Simulation summary

When O3-NaScO2 (temperature: 300) is calculated with HSE06, the lattice thermal conductivity along the most conductive direction at room temperature from the Boltzmann transport equation with HSE06 is 15.09 W/(m K), the Tr(κ_L)/3 of the isotope-pure crystal at room temperature from the phonon Boltzmann equation with HSE06 is 12.26 W/(m K), the HSE06-BTE ratio of four-phonon to total scattering for heat-conducting modes at room temperature is 9.2 %, the MFP below which phonons contribute 50% of κ_lat at room temperature (HSE06, BTE) is 14.5 nm, the a-axis lattice thermal conductivity at room temperature (BTE, HSE06) is 15.09 W/(m K) and the lattice contribution to the thermal conductivity along b at room temperature (Boltzmann transport, HSE06 hybrid functional) is 15.09 W/(m K).

We ran r²SCAN on Hf4Os5Al (P4/mmm) and found that its magnetization M is 0.00 Bohr magnetons per atom.